Y<sub>2</sub>Sc<sub>2</sub>AlN<sub>5</sub> in Cm, No. 8; PET-OMAD-S (machine-learned potential); ΔE<sub>f</sub>: -1.70 eV atom⁻¹
BaIn<sub>4</sub> in I4/mmm, No. 139; DFT (PBE) (remark: doubtful: it includes the strain energy of another functional's geometry); ΔE<sub>f</sub>: -0.36 eV atom⁻¹
Hf<sub>2</sub>VC<sub>3</sub> in Immm, No. 71; DFT (PBEsol); ΔE<sub>f</sub>: -0.71 eV atom⁻¹
scheelite-type BaMoO<sub>4</sub> in I4<sub>1</sub>/a, No. 88; DFT (PBE); ΔE<sub>f</sub>: -2.59 eV atom⁻¹; vs expt.: formation enthalpy = -370 kcal/mol (298 K)
Cd10Hg2SeSTe10 in P1, #1; rSCAN (remark: doubtful: it includes the strain energy of another functional's geometry); ΔE<sub>f</sub>: -0.51 eV atom⁻¹
TiPt<sub>2</sub>Te<sub>2</sub>Se<sub>4</sub>, atomically thin sheet; r2SCAN meta-GGA; ΔE<sub>f</sub>: -0.62 eV atom⁻¹
VNbO<sub>4</sub> in Imm2, No. 44; DFT (PBE); ΔE<sub>f</sub>: -2.45 eV atom⁻¹
Pb<sub>6</sub>SSe<sub>5</sub> in C2/m, No. 12; DFT (PBE); ΔE<sub>f</sub>: -0.56 eV atom⁻¹
TiTaC2 in R-3m; MACE-MPA-0 (machine-learned potential); ΔE<sub>f</sub>: -0.82 eV atom⁻¹
α-KHF2 in I4/mcm; DFT (PBEsol); ΔE<sub>f</sub>: -2.33 eV atom⁻¹; vs expt.: formation enthalpy = -219.98 kcal/mol (298 K)
quartz (SiO<sub>2</sub>) in P3<sub>2</sub>21, No. 154; PBE+D3(BJ) (remark: doubtful: it includes the strain energy of another functional's geometry); ΔE<sub>f</sub>: -2.62 eV atom⁻¹; vs expt.: formation enthalpy = -910.9 kJ/mol, or -3.147 eV/atom (low quartz (α-quartz), 298 K)
PtPdSi in I-4m2, No. 119; r2SCAN meta-GGA; ΔE<sub>f</sub>: -0.72 eV atom⁻¹